[LDA] NbSn3S2Se6 (P3m1): density of states within about 0.4 eV of the Fermi level = 0.275 states/eV per atom
[GGA-PBEsol] trigonal Nb2 P3 Ta1 (P3m1, no. 156): density of states within about 0.4 eV of the Fermi level = 0.542 states/eV per atom